{"compound": "YPt₂Pb(10-12) surface", "space_group": "P6₃/mmc", "method": "r²SCAN+rVV10", "workfunction [eV]": 3.9}